Simulation summary

We ran PET-OMat-S (machine-learned potential) on β-SrSi₂ (under biaxial strain of +1.5% in the (110) plane) and found that its energy relative to the unstrained structure is 3.805 meV per atom and its avg. in-plane stress (+ = tension) is 1.784 GPa.

We ran PET-MAD-S 1.6 (machine-learned potential) on AgAl (P6̄m2) (under biaxial strain of +2.4% in the (0001) plane) and found that its energy relative to the unstrained structure is 6.981 meV per atom and its avg. in-plane stress (+ = tension) is 2.745 GPa.

We ran SevenNet-0 (machine-learned potential) on TaWMo₂N₂ (P2₁/m) (+3% strain applied along the [100] axis) and found that its energy relative to the unstrained structure is 5.067 meV per atom and its uniaxial normal stress (compression negative) is 4.336 GPa.

We ran r2SCAN on RuNiGe2 (Pmn21) (-2% biaxial strain in the (010) plane) and found that its energy relative to the unstrained structure is 9.232 meV per atom and its avg. in-plane stress (+ = tension) is -4.916 GPa.

We ran LDA on alpha-Ge₃N₄ (under biaxial strain of +1% in the (0001) plane) and found that its energy relative to the unstrained structure is 2.718 meV per atom and its avg. in-plane stress (+ = tension) is 3.630 GPa.

We ran PBEsol on BaSrTi2O6 (P4/mmm) (-2.4% uniaxial strain along [100]) and found that its energy relative to the unstrained structure is 6.660 meV per atom and its uniaxial normal stress (compression negative) is -7.391 GPa.

We ran PET-OMat-S (machine-learned potential) on Sc6InN7 (R-3m) (+2.25% uniaxial strain along [11-20], other dimensions held) and found that its energy relative to the unstrained structure is 6.821 meV per atom and its uniaxial normal stress (compression negative) is 8.082 GPa.

We ran PBE on Ge₃N₂P₂ (Pm) (under biaxial strain of +2% in the (001) plane, other dimensions fixed) (remark: doubtful) and found that its energy relative to the unstrained structure is 8.037 meV per atom.

We ran Stillinger-Weber (force field) on CdZn4Se5 (I-4m2) (-3% biaxial strain in the (100) plane, other dimensions held) and found that its energy relative to the unstrained structure is 19.76 meV per atom and its avg. in-plane stress (+ = tension) is -4.793 GPa.

We ran r2SCAN on SnTe₂ (Fd3̄m) (under biaxial strain of +3% in the (001) plane) (remark: doubtful: it includes the strain energy of another functional's geometry) and found that its energy relative to the unstrained structure is -15.85 meV per atom.

When CaPbTi₂O₆ (Pmm2) (-0.75% strain applied along the [010] axis) is calculated with PBEsol, the energy relative to the unstrained structure is 0.276 meV per atom and the uniaxial normal stress (compression negative) is -0.981 GPa.

When B₃N₂P (Imm2) (+0.8% strain applied along the [100] axis) is calculated with GFN1-xTB (tight binding), the energy relative to the unstrained structure is 0.822 meV per atom and the uniaxial normal stress (compression negative) is 4.201 GPa.